When an antimony-on-silicon substitution (site 4 of 4) in Zr₃Si₅C₈ (P4̄, No. 81) (substituted fraction x = 1/10) is calculated with DFT-LDA, the ΔE_sub is 2.3 eV.
We ran GGA-PBE on FeNiB₂ (010) (Amm2, No. 38) (4.4 Å slab) and found that its nearest-neighbor distance averaged over all atoms is 1.932 Å, its distance between the top and bottom atomic planes of the slab is 2.926 Å and its shortest interatomic distance d_min is 1.742 Å.
When rutile titanium dioxide (100) (13.9 Å slab) is calculated with WC, the E_surf is 0.9 J m-2. In the lab, TiO2 (rutile, P42/mnm) shows a mean surface energy of 2.2 J/m² (anhydrous surface).
We ran PBE+D3 on CdMg₄ZnO₆ (P1, No. 1) and found that its CBM effective mass is 0.29 m_e.
We ran GGA-PBE on a neutral vacant silicon site (site 3 of 5) in SnSi₅C₆ (P3m1, No. 156) (36 atoms/cell) (remark: doubtful) and found that its total magnetic moment per cell is 0.242 Bohr magnetons and its maximum local spin moment is 0.169 Bohr magnetons.
When a neutral interstitial oxygen atom in rutile-type nickel fluoride (24-atom simulation cell, F-rich chemical potentials) is calculated with vdW-DF-cx (remark: doubtful: it includes the strain energy of another functional's geometry), the formation energy is 2.3 eV.
We ran r²SCAN on InBNSb (112̄0) (R3m, No. 160) (3.6 Å slab) and found that its calculated direct gap E_g,dir is 1.676 eV.
We ran GGA-PBEsol on a neutral selenium-on-copper antisite in krutaite (copper diselenide) (24 atoms/cell) and found that its DOS within ~0.4 eV of E_F is 0.461 states/eV per atom.
When the (100) surface of RuNiGe2 (P21) (14.1 Å film) is calculated with GGA-PBE, the DOS within ~0.2 eV of E_F is 0.481 states/eV per atom.
We ran GGA-PBEsol on a neutral vacant molybdenum site (site 1 of 3) in WMoSi₄ (P2, No. 3) (36 atoms/cell) and found that its calculated E_LUMO − E_HOMO is 0.000 eV.
We ran DFT-LDA on a 2D sheet of AlGa₂N₃ (Fmm2, No. 42) (2 ML) and found that its ionization potential (IP) is 5.7 eV.
We ran GGA-PBEsol on Ge₄CoSi₁₁ (Cm, No. 8) (dopants close together) and found that its shortest Co–Co distance is 2.093 Å.
We ran rev-vdW-DF2 on a chlorine-on-tellurium substitution in Pt₂SSe₂Te (P3m1, No. 156) (x_Cl = 11.1%) (remark: doubtful) and found that its DOS within ~0.4 eV of E_F is 0.282 states/eV per atom.
When Sb substituting for Ge (site 4 of 5) in PbGe7 (Pmm2) (1 in 28) is calculated with r²SCAN, the lattice parameter a is 4.132 Å, the lattice parameter b is 8.363 Å, the c-axis lattice parameter is 5.893 Å, the avg. dopant–NN distance (4 neighbors) is 2.774 Å and the relative change in volume per atom is 2.304 %.
When a neutral vacant selenium site in MoSSe (P3̄m1, No. 164) (24 atoms/cell) is calculated with PBE+D3(BJ) (remark: doubtful), the total magnetic moment per cell is 0.124 Bohr magnetons and the maximum local spin moment is 0.039 Bohr magnetons.
When YBiGa₂O₆ (R3, No. 146) is calculated with MACE-MPA-0 (machine-learned potential), the volume per atom is 12 Å³/atom.